## Y2PtP (space group Amm2)
PET-OMat-S (machine-learned potential) results
lowest optical phonon frequency at Γ (imaginary shown as negative): 96.04 cm-1

## Ni2Ge2STe3 (space group R3m)
PBEsol results
remark: without LO-TO splitting
ω_max(Γ): 251 cm-1

## LiHg2BSe4 (space group I-4), -3% biaxial strain in the (001) plane
r2SCAN+D3(BJ)-ATM results
remark: doubtful
one-third of the trace of the high-frequency dielectric tensor: 8.246
mean long-wavelength refractive index: 2.872

## Al2AsPSe8 (space group C2, #5)
r2SCAN+D3(BJ) results
remark: doubtful: it relaxed to a cell whose proportions differ from the given one's by over 8%
isotropic aggregate VS: 1.487 km/s
ΘD (elastic): 164.5 K